Calculated properties

Formula  System  Functional  Remark  Apparent activation barrier, referenced to the gas-phase reactant [eV]
bond-breaking step CH3CH2OH* → CH2CH2OH* + H* on fluorine-precovered molybdenum (110), 10.7 F nm⁻²  1.12 nm² of surface per periodic cell  r²SCAN+rVV10//rev-vdW-DF2  the same calculation in rev-vdW-DF2 missed its lab check on clean surfaces' barriers; the layer has a lower arrangement that the search missed; the layer rearranges into a higher form than its reference, and a lower one may exist; any barrier to entering the layer is left out  -0.43
dissociation of adsorbed SiH4 to adsorbed SiH3 and H on Ru(0001) with 1.9 preadsorbed acetylacetonate ligands per nm²  1.59 nm² cell, acac: acetylacetonate  rev-vdW-DF2  this method missed its lab check on clean surfaces' barriers  -2.50